We ran HSE06 on r2SCAN geometries on an In atom (bonded to 5 O at 2.08 to 2.28 Å) in amorphous 5:1:6 indium-gallium-zinc oxide (defect-free, melt-quenched sample 3) (remark: such values missed their lab check, which had only other elements; a learned potential made the glass) and found that its ¹¹⁵In quadrupole coupling C_Q (eQV_zz/h) is -286 MHz.
When an In atom (bonded to 4 O; to 5 O without the defect; 2.89 Å from the defect) at an O vacancy (charge 0; the missing O was bonded to 1 In, 1 Ga and 2 Zn; nearest metals Ga at 1.7 Å, Zn at 1.9 Å, Zn at 2.0 Å, In at 2.9 Å and Ga at 3.2 Å) in amorphous 4:2:3 indium-gallium-zinc oxide is calculated with DFT-r2SCAN (remark: such values missed their lab check, which had only other elements; a learned potential made the glass), the ¹¹⁵In quadrupole coupling C_Q (eQV_zz/h) is 382 MHz and the electric-field-gradient (EFG) asymmetry η is 0.29.
We ran HSE06 on r2SCAN geometries on an In atom (bonded to 5 O and 1 H; to 6 O without the defect; 2.15 Å from the defect) at an O vacancy holding two H (charge 0; as two H on metals; the missing O was bonded to 2 In, 1 Ga and 1 Zn; nearest metals Ga at 1.7 Å, Zn at 2.1 Å, In at 2.5 Å, In at 2.8 Å and Ga at 2.9 Å) in underdense amorphous InGaZnO4 of density 5.53 g/cm³ (remark: such values missed their lab check, which had only other elements; a learned potential made the glass) and found that its ¹¹⁵In quadrupole coupling C_Q (eQV_zz/h) is 152 MHz.
We ran DFT-r2SCAN on an In atom (bonded to 6 O; to 5 O without the defect; 2.18 Å from the defect) at an O vacancy (charge +2; the missing O was bonded to 4 In; nearest metals In at 2.2 Å, In at 2.2 Å, In at 2.7 Å, In at 3.4 Å and In at 3.7 Å) in amorphous 4:1:1 indium-gallium-zinc oxide (remark: such values missed their lab check, which had only other elements; a learned potential made the glass; includes a lasting rearrangement of the glass) and found that its ¹¹⁵In quadrupole coupling C_Q (eQV_zz/h) is 257 MHz and its electric-field-gradient (EFG) asymmetry η is 0.60.
We ran LAK on r2SCAN geometries on an In atom (bonded to 6 O; 2.89 Å from the defect) at interstitial H (charge +1; as a hydroxyl; nearest metals In at 2.4 Å, In at 2.8 Å, Zn at 2.8 Å, In at 2.8 Å and In at 2.9 Å) in amorphous 3:1:1 indium-gallium-zinc oxide (remark: such values missed their lab check, which had only other elements; a learned potential made the glass) and found that its ¹¹⁵In quadrupole coupling C_Q (eQV_zz/h) is 162 MHz.
When an In atom (bonded to 6 O at 2.08 to 2.36 Å) in amorphous 3:1:2 indium-gallium-zinc oxide (defect-free, melt-quenched sample 5) is calculated with HSE06 on r2SCAN geometries (remark: such values missed their lab check, which had only other elements; a learned potential made the glass), the ¹¹⁵In quadrupole coupling C_Q (eQV_zz/h) is -168 MHz.
When an In atom (bonded to 5 O; 3.95 Å from the defect) at an O vacancy holding one H (charge +1; as H on metal; the missing O was bonded to 2 In, 1 Ga and 1 Zn; nearest metals In at 2.1 Å, Zn at 2.2 Å, In at 2.2 Å, Ga at 2.4 Å and In at 3.6 Å) in amorphous 10:1:1 indium-gallium-zinc oxide is calculated with LAK on r2SCAN geometries (remark: such values missed their lab check, which had only other elements; a learned potential made the glass), the ¹¹⁵In quadrupole coupling C_Q (eQV_zz/h) is 194 MHz.
We ran HSE06 on r2SCAN geometries on an In atom (neighbours O at 2.07, 2.12, 2.16, 2.22, 2.42 and 2.48 Å; nearest metal Ga at 3.01 Å; 2.65 Å from the defect) at an O vacancy (charge +2; the missing O was bonded to 2 In and 1 Ga; nearest metals Ga at 2.5 Å, In at 2.5 Å, In at 2.6 Å, Ga at 2.7 Å and In at 3.4 Å) in amorphous In-Ga-O with In:Ga = 1:1 (remark: such values missed their lab check, which had only other elements; a learned potential made the glass) and found that its ¹¹⁵In quadrupole coupling C_Q (eQV_zz/h) is 347 MHz and its electric-field-gradient (EFG) asymmetry η is 0.63.
We ran DFT-r2SCAN on an In atom (bonded to 6 O; 2.58 Å from the defect) at an O vacancy holding two H (charge +2; as one H on metal and a hydroxyl; the missing O was bonded to 2 In and 1 Zn; nearest metals Zn at 1.9 Å, In at 2.0 Å, In at 2.3 Å, In at 3.2 Å and In at 3.4 Å) in amorphous In-Zn-O with In:Zn = 1:1 (remark: such values missed their lab check, which had only other elements; a learned potential made the glass) and found that its ¹¹⁵In quadrupole coupling C_Q (eQV_zz/h) is -129 MHz and its electric-field-gradient (EFG) asymmetry η is 0.38.
When an In atom (bonded to 6 O at 2.11 to 2.32 Å) in amorphous In-Ga-O with In:Ga = 3:1 (defect-free, melt-quenched sample 3) is calculated with HSE06 on r2SCAN geometries (remark: such values missed their lab check, which had only other elements; a learned potential made the glass), the ¹¹⁵In quadrupole coupling C_Q (eQV_zz/h) is 192 MHz.
We ran HSE06 on r2SCAN geometries on an In atom (bonded to 5 O at 2.11 to 2.37 Å) in amorphous In-Ga-Zn oxide (In:Ga:Zn = 2:1:1) (defect-free, quenched sample 4) (remark: such values missed their lab check, which had only other elements; a learned potential made the glass) and found that its ¹¹⁵In quadrupole coupling C_Q (eQV_zz/h) is -221 MHz.
We ran LAK on r2SCAN geometries on an In atom (with a share of the trapped electrons; neighbours O at 2.10, 2.33 and 2.34 Å; nearest metal Zn at 3.21 Å; 2.38 Å from the defect) at interstitial H (charge -1; as a hydroxyl; nearest metals In at 2.4 Å, Zn at 2.5 Å, In at 2.6 Å, Zn at 2.6 Å and Ga at 3.5 Å) in amorphous 1:1:4 indium-gallium-zinc oxide (remark: such values missed their lab check, which had only other elements; a learned potential made the glass; it may ionize in a larger cell; metals trap two of the electrons, and in HSE06 such forms are almost never as stable as charge +1) and found that its ¹¹⁵In quadrupole coupling C_Q (eQV_zz/h) is -312 MHz and its electric-field-gradient (EFG) asymmetry η is 0.62.
When an In atom (bonded to 6 O at 2.09 to 2.27 Å) in amorphous 1:1:2 indium-gallium-zinc oxide (defect-free, melt-quenched sample 1) is calculated with LAK on r2SCAN geometries (remark: such values missed their lab check, which had only other elements; a learned potential made the glass), the ¹¹⁵In quadrupole coupling C_Q (eQV_zz/h) is 209 MHz.
We ran LAK on r2SCAN geometries on an In atom (bonded to 5 O at 2.02 to 2.49 Å) in amorphous In2O3 (defect-free, quenched sample 2) (remark: such values missed their lab check, which had only other elements; a learned potential made the glass) and found that its ¹¹⁵In quadrupole coupling C_Q (eQV_zz/h) is -262 MHz.
We ran DFT-r2SCAN on an In atom (bonded to 6 O; 3.77 Å from the defect) at an O vacancy holding two H (charge +2; as one H on metal and a hydroxyl; the missing O was bonded to 2 In, 1 Ga and 1 Zn; nearest metals Zn at 1.9 Å, In at 2.2 Å, Ga at 2.4 Å, In at 2.6 Å and Zn at 3.2 Å) in amorphous In-Ga-Zn oxide (In:Ga:Zn = 2:1:2) (remark: such values missed their lab check, which had only other elements; a learned potential made the glass; the sign means little, as η is near 1) and found that its ¹¹⁵In quadrupole coupling C_Q (eQV_zz/h) is -282 MHz and its electric-field-gradient (EFG) asymmetry η is 0.91.
When an In atom (bonded to 5 O; 3.50 Å from the defect) at interstitial H (charge -1; as H on metal; nearest metals Ga at 1.6 Å, In at 2.2 Å, Ga at 3.0 Å, Zn at 3.0 Å and Ga at 3.3 Å) in amorphous 2:3:1 indium-gallium-zinc oxide is calculated with LAK on r2SCAN geometries (remark: such values missed their lab check, which had only other elements; a learned potential made the glass; usually not the lowest form at this charge; includes a lasting rearrangement of the glass), the ¹¹⁵In quadrupole coupling C_Q (eQV_zz/h) is 156 MHz.
When an In atom (bonded to 6 O at 2.12 to 2.43 Å) in amorphous In-Zn-O with In:Zn = 2:1 (defect-free, melt-quenched sample 2) is calculated with r2SCAN with semicore states (remark: such values missed their lab check, which had only other elements; a learned potential made the glass), the ¹¹⁵In quadrupole coupling C_Q (eQV_zz/h) is 314 MHz.